When trigonal SnCd2S2Se (#156) is calculated with DFT (r2SCAN), the elastic constant C44 is 31.50 GPa, the Poisson's ratio (Hill average) is 0.317, the longitudinal speed of sound in a polycrystal is 4.261 km/s, the transverse speed of sound in a polycrystal is 2.208 km/s and the elastic Debye temperature is 260.3 K.
When tetragonal Al6As5Sb (#115) (at a pressure of 1 GPa) is calculated with TM, the volume is 23.3 Å³ per atom.